DFT results

lone Rh adatom at a square-microfaceted A step on Cu(111)
functional: transition-state theory on RPBE with r2SCAN+rVV10's prefactor
remark: the same calculation in r2SCAN+rVV10 missed its lab check on barriers; the adatom is metastable, as it's lower once it enters or rearranges the surface; the prefactor is assumed, and may be tenfold off
exchange rate per path for step descent at 25 °C: 5.2e+10 s⁻¹

HF adsorbate on Co(0001)
functional: RPBE//rev-vdW-DF2
remark: the same calculation in rev-vdW-DF2 missed its lab check on binding energies
adsorption free energy in the harmonic approximation at 200 °C and 10 Pa: 0.83 eV
adsorption free energy in the harmonic approximation at 300 °C and 10 Pa: 1.01 eV
adsorption free energy in the harmonic approximation at 400 °C and 10 Pa: 1.19 eV